In the lab, AgSbS2 (phase not stated) shows a band gap of 1.73 eV. DFT-HSE06 gives cubic AgSbS₂ in Fd3̄m a calculated band gap Eg of 0.92 eV.
r2SCAN+U predicts that tetragonal Cs₂CoAuF₆ in I4/mmm has a calculated band gap Eg of 0.63 eV.